Relaxed structures from a DFT study of a Ge vacancy near the interface of pseudomorphic Si on Si0.75Ge0.25(001)

They can include metastable forms and reference structures, such as a clean host or a free molecule. Learned potentials proposed many of the starting structures, and made any amorphous part.

A periodic cell (Ge29Si210), relaxed in HSE06:
239
Lattice="12.287 0 0 0 12.287 0 0 0 32.6992" pbc="T T T"
Si 7.99 0.604 0.693
Si 11.672 1.874 0.706
Si 3.065 3.063 0.718
Si 6.743 4.329 0.695
Ge 10.441 5.527 0.725
Si 1.845 6.748 0.718
Si 5.521 8.001 0.712
Ge 9.207 9.22 0.723
Ge 0.636 10.405 0.7
Si 4.309 11.674 0.72
Ge 0.011 0.025 2.097
Si 3.693 1.228 2.08
Ge 7.382 2.467 2.084
Si 11.077 3.672 2.117
Si 2.429 4.899 2.065
Si 6.166 6.169 2.056
Si 9.845 7.379 2.13
Si 1.242 8.559 2.117
Si 4.902 9.83 2.089
Si 8.55 11.081 2.093
Ge 4.291 5.552 3.436
Si 7.986 6.775 3.438
Si 1.883 0.621 3.467
Si 5.521 1.814 3.455
Si 9.253 3.057 3.479
Si 0.614 4.327 3.471
Si 11.691 7.97 3.487
Si 3.071 9.224 3.467
Si 6.731 10.45 3.459
Ge 10.4 11.671 3.508
Si 6.145 0.006 4.829
Si 3.65 7.392 4.839
Si 7.359 8.597 4.785
Si 11.069 9.792 4.845
Si 2.493 11.083 4.818
Si 9.813 1.257 4.897
Ge 1.224 2.463 4.87
Ge 4.918 3.661 4.867
Ge 8.617 4.924 4.85
Si 0.017 6.148 4.874
Si 7.957 0.65 6.213
Si 10.484 5.514 6.25
Si 1.86 6.766 6.24
Ge 5.532 7.959 6.204
Ge 9.203 9.152 6.214
Ge 0.631 10.473 6.218
Si 4.304 11.734 6.189
Si 11.645 1.846 6.271
Si 3.066 3.083 6.276
Si 6.772 4.29 6.253
Si 0.011 0.035 7.64
Si 3.701 1.245 7.607
Si 7.366 2.462 7.607
Si 11.061 3.684 7.636
Si 2.466 4.925 7.615
Si 6.137 6.1 7.613
Si 9.794 7.29 7.626
Si 1.249 8.613 7.597
Ge 4.932 9.891 7.586
Ge 8.609 11.084 7.607
Si 1.87 0.653 8.98
Si 5.531 1.876 8.973
Si 9.201 3.051 8.981
Si 0.631 4.309 8.98
Si 4.313 5.493 8.982
Si 7.958 6.655 8.996
Ge 11.664 7.994 8.957
Ge 3.064 9.303 9.037
Si 6.764 10.46 8.998
Si 10.473 11.686 8.999
Si 9.825 1.225 10.337
Si 1.279 2.482 10.337
Si 0.004 6.137 10.329
Ge 7.388 8.571 10.337
Ge 6.178 0.044 10.383
Si 4.909 3.671 10.384
Si 8.51 4.805 10.402
Ge 3.693 7.351 10.369
Si 11.084 9.858 10.359
Si 2.47 11.196 10.446
Ge 11.704 1.814 11.683
Ge 10.399 5.538 11.679
Si 1.791 6.779 11.713
Si 5.552 7.947 11.746
Si 9.259 9.214 11.702
Si 0.635 10.471 11.72
Si 8.049 0.604 11.769
Si 3.066 3.121 11.754
Si 6.696 4.136 11.866
Ge 4.329 11.896 11.926
Ge 11.035 3.673 13.098
Si 2.408 4.968 13.05
Si 6.125 6.089 13.1
Si 9.787 7.386 13.067
Si 1.251 8.631 13.052
Ge 4.953 9.835 13.126
Si 8.67 11.027 13.06
Si 0.043 12.274 13.093
Si 7.3 2.212 13.32
Si 3.771 1.588 13.425
Si 0.624 4.294 14.44
Si 4.244 5.516 14.416
Si 7.967 6.747 14.432
Ge 11.661 8.02 14.418
Si 6.854 10.459 14.448
Si 10.486 11.666 14.435
Si 1.864 0.638 14.457
Si 9.167 3.05 14.471
Si 3.06 9.202 14.458
Si 6.295 0.181 15.537
Si 4.724 3.461 15.486
Ge 9.851 1.219 15.837
Si 8.551 4.894 15.786
Ge 12.276 6.124 15.827
Si 3.674 7.358 15.799
Si 7.398 8.595 15.797
Si 11.07 9.864 15.823
Si 2.485 11.076 15.782
Ge 1.18 2.446 15.852
Si 6.629 4.159 16.955
Si 4.399 11.785 16.978
Si 7.961 0.593 17.142
Si 3.081 3.076 17.137
Si 5.532 7.985 17.118
Si 11.652 1.842 17.248
Si 10.383 5.498 17.172
Si 1.862 6.766 17.184
Si 9.229 9.205 17.156
Si 0.642 10.466 17.153
Si 6.098 6.059 18.391
Si 4.948 9.894 18.404
Si 3.711 1.227 18.457
Si 7.338 2.45 18.453
Si 11.027 3.691 18.546
Si 2.466 4.913 18.504
Si 9.822 7.358 18.507
Si 1.235 8.619 18.506
Si 8.591 11.04 18.496
Si 0.011 12.276 18.537
Si 1.873 0.612 19.842
Si 5.526 1.839 19.84
Si 9.168 3.068 19.848
Si 4.306 5.523 19.84
Si 7.944 6.708 19.792
Si 3.103 9.26 19.803
Si 6.748 10.439 19.837
Si 0.615 4.299 19.854
Si 11.673 7.982 19.851
Si 10.433 11.665 19.854
Si 9.809 1.224 21.197
Si 1.237 2.453 21.196
Si 4.914 3.681 21.199
Si 8.579 4.911 21.198
Si 0.007 6.145 21.205
Si 3.702 7.396 21.165
Si 7.346 8.567 21.164
Si 11.047 9.82 21.204
Si 2.47 11.062 21.2
Si 6.141 12.283 21.196
Si 11.667 1.84 22.54
Si 10.437 5.525 22.543
Si 1.857 6.774 22.536
Si 9.194 9.191 22.534
Si 0.614 10.443 22.545
Si 7.978 0.604 22.558
Si 3.072 3.075 22.555
Si 6.749 4.296 22.562
Si 5.525 7.984 22.551
Si 4.304 11.674 22.56
Si 12.282 -0.001 23.9
Si 3.684 1.231 23.91
Si 7.369 2.45 23.911
Si 11.056 3.683 23.899
Si 2.461 4.926 23.899
Si 6.137 6.141 23.911
Si 9.823 7.364 23.902
Si 1.23 8.604 23.903
Si 4.916 9.828 23.909
Si 8.591 11.04 23.9
Si 1.837 0.617 25.259
Si 5.526 1.841 25.267
Si 9.215 3.066 25.26
Si 0.613 4.307 25.252
Si 4.297 5.53 25.266
Si 7.984 6.752 25.263
Si 11.669 7.985 25.255
Si 3.07 9.217 25.261
Si 6.755 10.438 25.267
Si 10.438 11.664 25.254
Si 9.827 1.222 26.615
Si 1.227 2.464 26.612
Si 4.912 3.685 26.619
Si 8.597 4.907 26.618
Si 12.283 6.144 26.615
Si 3.682 7.374 26.617
Si 7.373 8.596 26.62
Si 11.058 9.827 26.614
Si 2.455 11.062 26.615
Si 6.14 12.283 26.62
Si 7.983 0.612 27.973
Si 11.672 1.845 27.97
Si 3.07 3.074 27.973
Si 6.753 4.296 27.976
Si 10.44 5.524 27.971
Si 1.84 6.76 27.971
Si 5.528 7.983 27.97
Si 9.216 9.216 27.974
Si 0.615 10.445 27.969
Si 4.296 11.673 27.976
Si 0.005 0.002 29.325
Si 3.684 1.233 29.333
Si 7.366 2.453 29.333
Si 11.056 3.686 29.334
Si 2.457 4.918 29.327
Si 6.134 6.14 29.328
Si 9.824 7.368 29.324
Si 1.231 8.604 29.327
Si 4.917 9.825 29.323
Si 8.601 11.061 29.331
Si 1.844 0.615 30.688
Si 5.524 1.844 30.697
Si 9.209 3.068 30.687
Si 0.619 4.303 30.686
Si 4.293 5.531 30.693
Si 7.976 6.759 30.678
Si 11.671 7.982 30.672
Si 3.081 9.21 30.683
Si 6.753 10.446 30.682
Si 10.449 11.683 30.68
Si 1.23 2.46 32.046
Si 8.574 4.913 32.028
Si 0.02 6.155 32.036
Si 7.343 8.595 32.032
Si 11.056 9.826 32.01
Si 2.497 11.062 32.029
Si 6.144 12.284 32.049
Si 9.835 1.232 32.052
Si 4.901 3.689 32.054
Si 3.682 7.373 32.058

A periodic cell (Ge29Si210, charge -1, net moment 1 μB), relaxed in HSE06:
239
Lattice="12.287 0 0 0 12.287 0 0 0 32.6992" pbc="T T T"
Si 7.994 0.611 0.694
Si 11.677 1.883 0.704
Si 3.069 3.069 0.718
Si 6.746 4.335 0.697
Ge 10.444 5.534 0.726
Si 1.849 6.754 0.717
Si 5.524 8.006 0.713
Ge 9.21 9.227 0.723
Ge 0.639 10.412 0.698
Si 4.313 11.679 0.719
Ge 0.021 0.037 2.093
Si 3.702 1.237 2.08
Ge 7.39 2.476 2.087
Si 11.085 3.681 2.117
Si 2.437 4.907 2.065
Si 6.172 6.177 2.059
Si 9.85 7.389 2.13
Si 1.249 8.568 2.115
Si 4.909 9.839 2.088
Si 8.558 11.091 2.093
Ge 4.296 5.564 3.44
Si 7.993 6.787 3.44
Si 1.893 0.633 3.466
Si 5.529 1.826 3.457
Si 9.262 3.07 3.481
Si 0.622 4.34 3.471
Si 11.697 7.985 3.484
Si 3.077 9.236 3.465
Si 6.737 10.464 3.458
Ge 10.41 11.69 3.503
Si 6.156 0.02 4.831
Si 3.657 7.409 4.84
Si 7.369 8.614 4.783
Si 11.086 9.817 4.836
Si 2.505 11.097 4.817
Si 9.825 1.272 4.899
Ge 1.236 2.476 4.868
Ge 4.929 3.675 4.871
Ge 8.63 4.939 4.854
Si 0.027 6.165 4.871
Si 7.968 0.669 6.214
Si 1.864 6.789 6.242
Ge 5.539 7.982 6.202
Ge 9.219 9.187 6.199
Ge 0.645 10.491 6.218
Si 4.314 11.751 6.19
Si 11.661 1.861 6.272
Si 3.075 3.099 6.279
Si 6.783 4.309 6.255
Si 10.5 5.533 6.251
Si 0.03 0.052 7.643
Si 3.713 1.263 7.61
Si 7.382 2.482 7.609
Si 11.083 3.701 7.636
Si 2.472 4.948 7.611
Si 6.149 6.127 7.608
Si 9.818 7.334 7.603
Si 1.261 8.638 7.607
Ge 4.942 9.911 7.591
Ge 8.622 11.106 7.61
Si 1.886 0.67 8.99
Si 5.543 1.899 8.974
Si 9.225 3.074 8.976
Si 0.651 4.322 8.991
Si 4.318 5.52 8.97
Si 7.986 6.716 8.957
Ge 11.673 8.023 8.966
Ge 3.075 9.33 9.049
Si 6.773 10.49 9.002
Si 10.491 11.708 8.998
Si 9.843 1.241 10.337
Si 8.55 4.883 10.336
Si 0.019 6.159 10.33
Ge 7.398 8.602 10.339
Ge 6.194 0.072 10.391
Si 1.314 2.499 10.357
Si 4.925 3.709 10.368
Ge 3.706 7.373 10.371
Si 11.085 9.885 10.376
Si 2.493 11.223 10.47
Ge 11.725 1.831 11.69
Ge 10.415 5.564 11.675
Si 1.804 6.794 11.714
Si 9.247 9.262 11.726
Si 0.645 10.491 11.73
Si 8.057 0.671 11.769
Si 3.113 3.126 11.779
Si 6.757 4.242 11.76
Si 5.559 7.981 11.752
Ge 4.355 11.931 11.96
Si 2.424 4.978 13.048
Si 0.065 0.004 13.113
Ge 11.041 3.69 13.104
Si 6.135 6.115 13.08
Si 9.782 7.408 13.067
Si 1.253 8.64 13.057
Ge 4.962 9.854 13.144
Si 8.634 11.08 13.089
Si 7.27 2.38 13.177
Si 3.857 1.627 13.499
Si 9.141 3.058 14.418
Si 0.638 4.295 14.432
Si 4.266 5.5 14.408
Si 7.968 6.745 14.434
Ge 11.659 8.023 14.421
Si 10.483 11.675 14.438
Si 1.906 0.638 14.473
Si 3.063 9.199 14.466
Si 6.829 10.48 14.51
Si 4.719 3.404 15.441
Si 6.126 0.137 15.629
Ge 9.776 1.217 15.816
Si 8.544 4.877 15.77
Ge 12.272 6.116 15.823
Si 3.678 7.34 15.793
Si 7.385 8.584 15.796
Si 11.049 9.861 15.826
Si 2.474 11.056 15.81
Ge 1.161 2.434 15.853
Si 6.62 4.115 16.932
Si 7.891 0.542 17.13
Si 3.081 3.041 17.125
Si 5.526 7.957 17.128
Si 4.367 11.676 17.075
Si 11.605 1.824 17.222
Si 10.372 5.481 17.163
Si 1.862 6.746 17.181
Si 9.212 9.19 17.161
Si 0.62 10.446 17.157
Si 7.325 2.414 18.444
Si 6.088 6.018 18.376
Si 3.689 1.189 18.469
Si 11.013 3.672 18.538
Si 2.464 4.881 18.494
Si 9.81 7.338 18.503
Si 1.223 8.593 18.509
Si 4.911 9.82 18.467
Si 8.575 11.028 18.5
Si 12.272 12.265 18.529
Si 1.847 0.596 19.845
Si 5.511 1.816 19.838
Si 9.153 3.045 19.839
Si 0.606 4.276 19.845
Si 4.298 5.497 19.838
Si 7.931 6.681 19.785
Si 3.075 9.207 19.843
Si 6.738 10.408 19.847
Si 11.66 7.958 19.851
Si 10.419 11.641 19.857
Si 9.798 1.206 21.194
Si 1.22 2.435 21.2
Si 4.903 3.658 21.199
Si 8.569 4.888 21.194
Si 12.284 6.12 21.202
Si 3.683 7.351 21.187
Si 7.339 8.54 21.167
Si 11.04 9.8 21.205
Si 2.451 11.041 21.203
Si 6.129 12.261 21.196
Si 11.652 1.825 22.543
Si 10.426 5.505 22.541
Si 9.187 9.169 22.534
Si 7.967 0.587 22.556
Si 3.06 3.056 22.556
Si 6.739 4.278 22.56
Si 1.841 6.74 22.55
Si 5.515 7.96 22.554
Si 0.602 10.423 22.552
Si 4.291 11.656 22.558
Si 3.675 1.214 23.91
Si 7.361 2.435 23.911
Si 11.045 3.668 23.902
Si 2.45 4.9 23.91
Si 6.131 6.123 23.913
Si 9.818 7.346 23.903
Si 1.223 8.584 23.907
Si 4.907 9.811 23.907
Si 8.584 11.024 23.897
Si 12.272 12.271 23.902
Si 1.828 0.604 25.26
Si 5.518 1.828 25.266
Si 9.205 3.054 25.262
Si 0.602 4.289 25.259
Si 4.29 5.515 25.268
Si 7.979 6.738 25.264
Si 11.663 7.97 25.258
Si 3.064 9.203 25.262
Si 6.747 10.425 25.264
Si 10.429 11.651 25.255
Si 9.822 1.212 26.616
Si 1.221 2.45 26.617
Si 4.908 3.673 26.621
Si 8.593 4.897 26.62
Si 12.279 6.132 26.619
Si 3.68 7.363 26.618
Si 7.37 8.586 26.618
Si 11.053 9.816 26.615
Si 2.451 11.051 26.615
Si 6.136 12.273 26.619
Si 7.977 0.606 27.974
Si 11.667 1.837 27.973
Si 3.066 3.066 27.974
Si 6.749 4.289 27.977
Si 10.436 5.517 27.974
Si 1.838 6.753 27.972
Si 5.525 7.976 27.97
Si 9.211 9.209 27.974
Si 0.611 10.437 27.97
Si 4.292 11.667 27.975
Si 3.684 1.228 29.333
Si 7.366 2.448 29.334
Si 11.056 3.681 29.336
Si 2.457 4.914 29.328
Si 6.134 6.136 29.329
Si 9.823 7.364 29.326
Si 1.231 8.599 29.328
Si 4.917 9.821 29.322
Si 8.6 11.056 29.332
Si 0.004 12.284 29.326
Si 1.844 0.615 30.688
Si 5.524 1.844 30.698
Si 9.208 3.067 30.689
Si 0.62 4.303 30.686
Si 4.294 5.53 30.694
Si 7.975 6.758 30.679
Si 11.67 7.981 30.672
Si 3.082 9.209 30.683
Si 6.753 10.445 30.682
Si 10.448 11.682 30.681
Si 6.147 -0.001 32.049
Si 1.235 2.463 32.045
Si 8.577 4.915 32.029
Si 0.023 6.157 32.036
Si 7.346 8.597 32.032
Si 11.059 9.828 32.01
Si 2.5 11.064 32.029
Si 9.839 1.234 32.052
Si 4.905 3.691 32.055
Si 3.686 7.375 32.058

A periodic cell (Ge29Si210, charge -2), relaxed in HSE06:
239
Lattice="12.287 0 0 0 12.287 0 0 0 32.6992" pbc="T T T"
Si 7.998 0.61 0.695
Si 11.681 1.88 0.702
Si 3.073 3.064 0.717
Si 6.75 4.332 0.699
Ge 10.448 5.532 0.726
Si 1.855 6.749 0.715
Si 5.529 8.002 0.716
Ge 9.212 9.226 0.724
Ge 0.642 10.409 0.698
Si 4.316 11.676 0.72
Ge 0.029 0.035 2.092
Si 3.71 1.233 2.082
Ge 7.399 2.474 2.092
Si 11.092 3.678 2.116
Si 2.444 4.901 2.064
Si 6.181 6.172 2.063
Si 9.859 7.387 2.129
Si 1.258 8.563 2.111
Si 4.916 9.836 2.09
Si 8.567 11.092 2.094
Ge 4.305 5.554 3.441
Si 8.008 6.779 3.443
Si 1.901 0.625 3.466
Si 5.538 1.819 3.461
Si 9.276 3.066 3.486
Si 0.631 4.331 3.47
Si 11.71 7.98 3.481
Si 3.084 9.23 3.466
Si 6.749 10.46 3.458
Ge 10.423 11.688 3.505
Si 6.169 0.014 4.836
Si 3.665 7.399 4.837
Si 7.387 8.61 4.78
Si 11.111 9.815 4.832
Si 2.516 11.09 4.82
Si 9.843 1.269 4.905
Ge 1.249 2.468 4.869
Ge 4.943 3.667 4.877
Ge 8.654 4.934 4.865
Si 0.038 6.158 4.866
Si 7.988 0.66 6.216
Si 1.869 6.779 6.239
Ge 5.553 7.972 6.188
Ge 9.249 9.177 6.186
Ge 0.662 10.489 6.232
Si 4.326 11.743 6.194
Si 11.682 1.852 6.282
Si 3.087 3.087 6.281
Si 6.805 4.298 6.258
Si 10.532 5.519 6.268
Si 3.729 1.254 7.618
Si 7.405 2.471 7.615
Si 2.478 4.938 7.606
Si 6.166 6.123 7.598
Si 9.848 7.333 7.602
Si 1.276 8.626 7.609
Ge 4.952 9.891 7.582
Ge 8.655 11.089 7.599
Si 0.059 0.054 7.666
Si 11.131 3.688 7.663
Si 4.327 5.511 8.943
Si 8.009 6.719 8.939
Si 1.917 0.669 9.027
Si 5.564 1.887 8.974
Si 9.258 3.063 8.978
Si 0.709 4.285 9.042
Ge 11.697 8.015 8.986
Ge 3.087 9.316 9.05
Si 6.801 10.463 8.966
Si 10.511 11.702 9.005
Ge 6.197 0.016 10.347
Si 4.916 3.712 10.342
Si 8.584 4.894 10.309
Si 0.051 6.142 10.344
Ge 7.41 8.591 10.332
Si 9.883 1.237 10.355
Ge 3.713 7.347 10.359
Si 11.111 9.888 10.396
Si 1.441 2.488 10.461
Si 2.54 11.206 10.479
Si 8.046 0.665 11.723
Ge 11.781 1.818 11.713
Si 6.766 4.274 11.678
Ge 10.43 5.559 11.675
Si 1.835 6.755 11.735
Si 5.568 7.936 11.736
Si 9.251 9.269 11.727
Si 0.682 10.499 11.746
Si 3.309 3.007 11.932
Ge 4.388 11.94 11.977
Si 7.067 2.367 13.044
Si 2.449 4.907 13.049
Ge 10.972 3.657 13.108
Si 6.125 6.088 13.07
Si 9.78 7.406 13.063
Si 1.269 8.624 13.056
Ge 4.952 9.812 13.079
Si 8.641 11.102 13.084
Si 0.2 0.03 13.165
Si 4.647 1.596 13.827
Si 2.169 0.68 14.448
Si 8.985 3.033 14.373
Si 0.612 4.266 14.418
Si 4.255 5.514 14.437
Si 7.95 6.75 14.421
Ge 11.659 8.023 14.414
Si 10.524 11.696 14.414
Si 3.068 9.21 14.466
Si 6.794 10.463 14.468
Si 5.907 0.071 15.575
Si 4.762 3.503 15.573
Ge 9.723 1.224 15.771
Ge 1.194 2.402 15.812
Si 8.514 4.881 15.76
Ge 12.268 6.104 15.808
Si 3.665 7.358 15.793
Si 7.357 8.592 15.785
Si 11.023 9.865 15.812
Si 2.424 11.052 15.806
Si 7.776 0.59 17.033
Si 6.615 4.201 17.005
Si 10.357 5.484 17.139
Si 5.505 7.973 17.136
Si 9.179 9.204 17.143
Si 4.277 11.63 17.129
Si 11.588 1.834 17.167
Si 3.055 3.082 17.152
Si 1.846 6.75 17.178
Si 0.582 10.44 17.151
Si 7.293 2.433 18.436
Si 6.08 6.07 18.422
Si 8.496 11.067 18.436
Si 3.651 1.206 18.472
Si 10.998 3.672 18.512
Si 2.433 4.9 18.52
Si 9.785 7.347 18.485
Si 1.193 8.594 18.505
Si 4.883 9.808 18.5
Si 12.23 12.278 18.5
Si 1.804 0.608 19.835
Si 5.483 1.825 19.835
Si 9.137 3.046 19.822
Si 0.571 4.29 19.849
Si 7.923 6.711 19.804
Si 11.631 7.962 19.842
Si 6.716 10.421 19.849
Si 10.36 11.662 19.81
Si 4.273 5.517 19.853
Si 3.038 9.204 19.853
Si 9.775 1.213 21.184
Si 1.191 2.445 21.197
Si 4.882 3.668 21.199
Si 8.551 4.892 21.185
Si 12.251 6.129 21.206
Si 3.656 7.361 21.204
Si 7.33 8.563 21.18
Si 10.999 9.819 21.174
Si 2.419 11.054 21.196
Si 6.107 12.274 21.195
Si 11.628 1.829 22.539
Si 10.401 5.51 22.544
Si 9.173 9.187 22.54
Si 0.565 10.435 22.534
Si 7.948 0.597 22.553
Si 3.036 3.063 22.551
Si 6.722 4.285 22.556
Si 1.811 6.746 22.555
Si 5.498 7.975 22.556
Si 4.265 11.665 22.551
Si 3.657 1.222 23.907
Si 7.345 2.444 23.909
Si 11.026 3.672 23.902
Si 2.429 4.905 23.91
Si 6.116 6.132 23.91
Si 9.8 7.355 23.903
Si 1.194 8.597 23.898
Si 4.888 9.823 23.905
Si 8.569 11.038 23.9
Si 12.251 12.277 23.898
Si 1.812 0.608 25.256
Si 5.503 1.834 25.262
Si 9.19 3.059 25.264
Si 0.585 4.291 25.259
Si 4.275 5.521 25.263
Si 7.962 6.746 25.264
Si 11.646 7.976 25.258
Si 3.042 9.211 25.254
Si 6.732 10.434 25.263
Si 10.415 11.659 25.258
Si 9.811 1.219 26.619
Si 1.209 2.453 26.616
Si 4.897 3.679 26.618
Si 8.582 4.904 26.619
Si 12.267 6.137 26.617
Si 3.665 7.37 26.611
Si 7.356 8.593 26.617
Si 11.04 9.822 26.616
Si 2.438 11.056 26.613
Si 6.124 12.281 26.618
Si 7.968 0.609 27.975
Si 11.658 1.839 27.975
Si 3.057 3.068 27.972
Si 6.74 4.292 27.976
Si 10.426 5.521 27.973
Si 1.829 6.755 27.97
Si 5.513 7.98 27.966
Si 9.2 9.212 27.974
Si 0.601 10.44 27.969
Si 4.282 11.67 27.973
Si 3.679 1.231 29.332
Si 7.36 2.453 29.334
Si 11.051 3.685 29.336
Si 2.453 4.917 29.326
Si 6.128 6.139 29.326
Si 9.817 7.367 29.325
Si 1.226 8.601 29.327
Si 4.91 9.824 29.321
Si 8.594 11.06 29.332
Si 12.285 12.286 29.326
Si 1.841 0.614 30.688
Si 5.521 1.844 30.698
Si 9.205 3.069 30.688
Si 0.618 4.304 30.685
Si 4.292 5.53 30.693
Si 7.971 6.759 30.678
Si 11.667 7.981 30.671
Si 3.079 9.209 30.683
Si 6.749 10.445 30.683
Si 10.444 11.681 30.681
Si 6.149 0 32.05
Si 1.236 2.463 32.044
Si 8.578 4.916 32.03
Si 0.025 6.157 32.035
Si 7.346 8.597 32.033
Si 11.059 9.828 32.01
Si 2.501 11.064 32.029
Si 9.839 1.235 32.051
Si 4.907 3.691 32.056
Si 3.69 7.374 32.058

A periodic cell (Ge29Si210, charge -2), relaxed in HSE06:
239
Lattice="12.287 0 0 0 12.287 0 0 0 32.6992" pbc="T T T"
Si 7.985 0.617 0.692
Si 11.669 1.888 0.701
Si 3.062 3.075 0.72
Si 6.737 4.343 0.698
Ge 10.435 5.54 0.725
Si 1.842 6.76 0.718
Si 5.514 8.015 0.715
Ge 9.201 9.234 0.722
Ge 0.632 10.418 0.699
Si 4.306 11.686 0.721
Ge 0.01 0.044 2.093
Si 3.69 1.243 2.083
Ge 7.375 2.482 2.086
Si 11.071 3.686 2.114
Si 2.425 4.914 2.068
Si 6.157 6.186 2.06
Si 9.836 7.395 2.129
Si 1.236 8.574 2.117
Si 4.893 9.847 2.093
Si 8.544 11.098 2.092
Ge 4.28 5.578 3.445
Si 7.975 6.801 3.44
Si 1.878 0.642 3.469
Si 5.513 1.838 3.461
Si 9.245 3.082 3.478
Si 0.605 4.346 3.468
Si 11.68 7.993 3.483
Si 3.057 9.25 3.473
Si 6.722 10.475 3.46
Ge 10.394 11.701 3.5
Si 6.136 0.031 4.835
Ge 8.605 4.952 4.85
Si 3.637 7.424 4.847
Si 7.351 8.628 4.788
Si 11.065 9.828 4.832
Si 2.476 11.109 4.831
Si 9.802 1.284 4.894
Ge 1.216 2.485 4.871
Ge 4.909 3.687 4.876
Si 0.004 6.17 4.866
Si 7.947 0.686 6.216
Si 10.47 5.549 6.245
Si 1.834 6.799 6.238
Ge 5.52 8.003 6.211
Ge 9.202 9.208 6.202
Ge 0.605 10.508 6.231
Si 4.292 11.764 6.196
Si 11.632 1.875 6.268
Si 3.051 3.115 6.283
Si 6.762 4.326 6.259
Si 3.683 1.276 7.613
Si 7.356 2.498 7.612
Si 11.048 3.716 7.625
Si 2.446 4.966 7.615
Si 6.127 6.145 7.615
Si 9.8 7.353 7.599
Si 1.222 8.642 7.603
Ge 4.919 9.931 7.607
Ge 8.598 11.127 7.617
Si 12.257 0.071 7.659
Si 1.84 0.676 8.974
Si 5.514 1.92 8.976
Si 9.197 3.095 8.979
Si 0.608 4.343 8.975
Si 4.295 5.536 8.979
Si 7.969 6.752 8.953
Ge 11.642 8.037 8.983
Ge 3.036 9.319 9.035
Si 6.754 10.524 9.016
Si 10.426 11.75 9.047
Si 1.254 2.511 10.32
Si 8.55 4.925 10.316
Si 0.012 6.173 10.345
Ge 7.373 8.632 10.346
Ge 6.153 0.102 10.409
Si 9.743 1.288 10.409
Si 4.899 3.724 10.374
Ge 3.691 7.39 10.388
Si 11.034 9.902 10.391
Si 2.428 11.202 10.429
Ge 11.686 1.841 11.694
Si 3.049 3.105 11.727
Si 6.756 4.339 11.723
Ge 10.405 5.592 11.688
Si 1.812 6.768 11.74
Si 0.606 10.476 11.728
Si 5.544 8.02 11.769
Si 9.195 9.312 11.757
Si 7.919 0.788 11.887
Ge 4.268 11.885 11.888
Ge 11.057 3.716 13.116
Si 2.484 4.947 13.066
Si 6.121 6.161 13.083
Si 9.764 7.444 13.082
Si 1.251 8.629 13.059
Si 8.553 11.149 13.122
Si 12.283 12.27 13.106
Ge 4.923 9.885 13.152
Si 7.154 2.622 13.306
Si 3.733 1.521 13.356
Si 1.849 0.575 14.427
Si 9.154 3.143 14.436
Si 0.68 4.277 14.431
Si 4.398 5.245 14.424
Si 7.951 6.802 14.45
Ge 11.662 8.022 14.429
Si 10.43 11.69 14.446
Si 3.075 9.123 14.48
Si 6.733 10.631 14.546
Si 5.191 2.814 15.137
Si 3.751 7.198 15.737
Si 6.025 0.291 15.818
Ge 9.767 1.258 15.82
Ge 1.24 2.404 15.841
Si 8.588 4.948 15.819
Ge 0.036 6.11 15.82
Si 7.351 8.676 15.794
Si 11.042 9.87 15.825
Si 2.477 11.014 15.798
Si 3.306 2.931 16.948
Si 6.682 4.078 16.921
Si 5.539 7.914 17.117
Si 7.917 0.567 17.196
Si 11.648 1.824 17.199
Si 10.434 5.5 17.173
Si 1.935 6.697 17.159
Si 9.211 9.197 17.16
Si 0.63 10.426 17.152
Si 4.325 11.626 17.155
Si 2.573 4.773 18.383
Si 6.143 5.98 18.356
Si 3.686 1.178 18.49
Si 7.389 2.446 18.494
Si 11.06 3.666 18.532
Si 9.835 7.345 18.503
Si 1.259 8.556 18.484
Si 4.917 9.759 18.479
Si 8.597 11.024 18.518
Si 0.003 12.258 18.521
Si 5.539 1.804 19.834
Si 0.69 4.249 19.788
Si 4.332 5.466 19.798
Si 7.959 6.669 19.78
Si 11.695 7.948 19.839
Si 6.75 10.387 19.847
Si 1.855 0.586 19.86
Si 9.216 3.04 19.87
Si 3.084 9.177 19.851
Si 10.446 11.633 19.863
Si 9.837 1.194 21.212
Si 1.239 2.429 21.201
Si 4.928 3.646 21.19
Si 8.606 4.886 21.2
Si 0.045 6.091 21.164
Si 3.703 7.312 21.169
Si 7.366 8.524 21.165
Si 11.073 9.786 21.202
Si 2.466 11.024 21.203
Si 6.149 12.249 21.192
Si 10.471 5.497 22.527
Si 1.863 6.722 22.54
Si 5.532 7.941 22.54
Si 9.213 9.16 22.529
Si 7.989 0.575 22.553
Si 11.682 1.818 22.556
Si 3.083 3.047 22.55
Si 6.763 4.268 22.553
Si 0.624 10.412 22.558
Si 4.309 11.644 22.553
Si 3.692 1.204 23.906
Si 7.378 2.425 23.906
Si 11.064 3.663 23.905
Si 2.465 4.887 23.907
Si 6.149 6.111 23.907
Si 9.849 7.335 23.894
Si 1.243 8.567 23.902
Si 4.923 9.794 23.896
Si 8.606 11.013 23.894
Si 0.009 12.262 23.909
Si 1.848 0.597 25.264
Si 5.533 1.821 25.262
Si 9.218 3.049 25.26
Si 0.618 4.283 25.262
Si 4.305 5.508 25.263
Si 7.999 6.73 25.253
Si 11.681 7.964 25.258
Si 3.08 9.193 25.258
Si 6.762 10.415 25.255
Si 10.446 11.646 25.255
Si 9.833 1.208 26.615
Si 1.232 2.443 26.619
Si 4.918 3.666 26.617
Si 8.602 4.892 26.617
Si 0.003 6.127 26.62
Si 3.692 7.355 26.615
Si 7.383 8.577 26.611
Si 11.066 9.811 26.614
Si 2.465 11.041 26.613
Si 6.147 12.264 26.612
Si 7.984 0.602 27.97
Si 11.674 1.835 27.974
Si 3.075 3.064 27.974
Si 6.756 4.287 27.975
Si 10.442 5.515 27.973
Si 1.847 6.752 27.972
Si 5.536 7.972 27.965
Si 9.22 9.206 27.971
Si 0.62 10.435 27.969
Si 4.302 11.663 27.973
Si 3.688 1.225 29.331
Si 7.368 2.446 29.331
Si 11.058 3.679 29.336
Si 2.461 4.912 29.328
Si 6.137 6.133 29.328
Si 9.825 7.362 29.325
Si 1.235 8.598 29.328
Si 4.922 9.817 29.32
Si 8.603 11.054 29.329
Si 0.008 12.282 29.326
Si 1.845 0.617 30.688
Si 5.524 1.846 30.697
Si 9.207 3.069 30.687
Si 0.62 4.306 30.686
Si 4.294 5.533 30.694
Si 7.974 6.761 30.679
Si 11.671 7.983 30.671
Si 3.083 9.211 30.682
Si 6.754 10.447 30.681
Si 10.448 11.683 30.679
Si 6.142 0.001 32.048
Si 1.231 2.466 32.045
Si 8.571 4.917 32.029
Si 0.018 6.16 32.036
Si 7.339 8.599 32.033
Si 11.054 9.83 32.01
Si 2.497 11.067 32.029
Si 9.834 1.235 32.05
Si 4.9 3.693 32.055
Si 3.681 7.378 32.059
